Calculations on the lanthanum gold oxide LaAuO3 in Pbcm with r²SCAN yield a La-projected mean phonon frequency of 132 cm^-1, an Au-projected mean phonon frequency of 153 cm^-1 and an O-projected mean phonon frequency of 417 cm^-1.
With r2SCAN+U, we obtain for NbV3O8 in Cm a Nb-projected mean phonon frequency of 266 cm^-1, a V-projected mean phonon frequency of 310 cm^-1 and an O-projected mean phonon frequency of 438 cm^-1.
With r2SCAN+U, we obtain for the barium cobalt oxide Ba3Co10O17 in R-3m a Ba-projected mean phonon frequency of 101 cm^-1, a Co-projected mean phonon frequency of 290 cm^-1 and an O-projected mean phonon frequency of 425 cm^-1.
Calculations on BaPtSi in P213 with r²SCAN yield a Ba-projected mean phonon frequency of 88 cm^-1, a Pt-projected mean phonon frequency of 101 cm^-1 and a Si-projected mean phonon frequency of 293 cm^-1.
Calculations on the barium copper scandium oxide Ba4Cu2Sc2O9 in Fmmm with r²SCAN yield a Ba-projected mean phonon frequency of 102 cm^-1, a Cu-projected mean phonon frequency of 209 cm^-1, a Sc-projected mean phonon frequency of 284 cm^-1 and an O-projected mean phonon frequency of 349 cm^-1.
Calculations on CuMn2(PO4)2 in P-1 with r2SCAN+U yield a Cu-projected mean phonon frequency of 208 cm^-1, a Mn-projected mean phonon frequency of 189 cm^-1, a P-projected mean phonon frequency of 633 cm^-1 and an O-projected mean phonon frequency of 510 cm^-1.
Calculations on Mg3(AsO4)2 in P2_1/c with r²SCAN yield a Mg-projected mean phonon frequency of 329 cm^-1, an As-projected mean phonon frequency of 339 cm^-1 and an O-projected mean phonon frequency of 480 cm^-1.
With r²SCAN, we obtain for intermetallic BaMg3Sn2 in C2/m an average phonon frequency of 139 cm^-1, a Debye temperature θ_D from the average phonon frequency of 267 K, a widest gap in the phonon density of states of 18 cm^-1, a zero-point vibrational energy of 25.9 meV/atom and a specific isochoric heat capacity c_v at T = 298 K of 0.319 kJ/(kg K).